DFT results

orthorhombic Ga₄CO₄ in Cmc2₁ by MACE-MPA-0 (machine-learned potential) -> Voigt–Reuss–Hill shear modulus 40.35 GPa, Hill Young's modulus EH 103.0 GPa, highest Γ-point phonon frequency of the simulation cell 627.3 1/cm, VRH Poisson's ratio 0.277, longitudinal sound speed in the polycrystalline material 5.299 km s⁻¹, transverse elastic wave velocity in the polycrystal 2.943 km s⁻¹
monoclinic Ag₃AuIn₄N₄I₄ in C2 by PET-MAD-S 1.6 (machine-learned potential) -> Voigt–Reuss–Hill shear modulus 16.06 GPa, Hill Young's modulus EH 43.91 GPa, highest Γ-point phonon frequency of the simulation cell 626.5 1/cm, E_mix (ref. AgInNI and AuInNI, both I212121) -3.190 meV atom⁻¹
monoclinic Sr₄Ca₄SnGe₃ in Pm by PET-OMat-S (machine-learned potential) -> Voigt–Reuss–Hill shear modulus 19.50 GPa, Hill Young's modulus EH 48.13 GPa, highest Γ-point phonon frequency of the simulation cell 188.6 1/cm, E_mix (ref. SrCaSn and SrCaGe, both Pnma) 5.567 meV atom⁻¹, VRH Poisson's ratio 0.234, longitudinal sound speed in the polycrystalline material 3.921 km s⁻¹
monoclinic MgSiO₃ (magnesium metasilicate) in C2/m by rigid-ion Morse (force field) -> Voigt–Reuss–Hill shear modulus 81.16 GPa, Hill Young's modulus EH 205.1 GPa, VRH Poisson's ratio 0.264, longitudinal sound speed in the polycrystalline material 8.776 km s⁻¹, transverse elastic wave velocity in the polycrystal 4.972 km s⁻¹, θD^el 760.1 K [measured: MgSiO3 (enstatite, Pbca): Poisson's ratio 0.22, Debye temperature 719 K; MgSiO3 (perovskite (GdFeO3 type), Pnma): shear modulus 184.2 GPa (Hill average); MgSiO3 (perovskite, Pnma): longitudinal speed of sound 10.94 km/s (298 K, isotropic average), transverse speed of sound 6.53 km/s (298 K); MgSiO3 (phase not stated): Young's modulus 90 GPa (ceramic)]